Computed values

formula, symmetry, method, calculated band gap [eV], experiment
stannite Cu₂HgGeS₄, "I4̄2m, no. 121", HSE06 with spin-orbit coupling, 1.12, "Cu2HgGeS4 (high-temperature orthorhombic, Pmn21): band gap 1.6 eV"
AlSnF5, C2/c, HSE06, 4.80, -
KNO₃, "R3m, no. 160", DD-r2SCANH, 8.57, -
YPd2Sn, Fm-3m, r2SCAN, 0.00, "band gap 0 eV (D0_3 (BiF3 type), a metal, no gap)"
Pb₂GeCl₆, "P2₁/c, no. 14", HSE06, 4.49, -
NaAl(SO₄)₂, "C2/m, no. 12", HSE06, 7.80, -
K₂TiO₂F₂, "Fmm2, no. 42", HSE06, 3.66, -
Li₂SiB₂O₆, "Fdd2, no. 43", r2SCAN, 7.29, -